According to r²SCAN, BaGaAlS4 (P4/nbm, #125) has a shear modulus μ of 20 GPa and an E-modulus of 50 GPa.